DFT results

spinel MgSc<sub>2</sub>S<sub>4</sub>
functional: mBJ
electron band mass: 0.73 m₀

orthorhombic ordered W<sub>0.5</sub>Mo<sub>0.5</sub> (Cmmm)
functional: PET-MAD-S 1.6 (machine-learned potential)
cell volume per atom: 16 Å3/atom

MoO3-II (P21/m), sheet, 1 layer
functional: WC
ionization energy: 8.4 eV
measured: MoO3 (Pnma): ionisation energy 9.5 eV

orthorhombic WSiGe (Pmmn)
functional: GGA-PBE
D(E) averaged from about 0.4 eV below to about 0.4 eV above E<sub>F</sub>: 0.221 states/eV per atom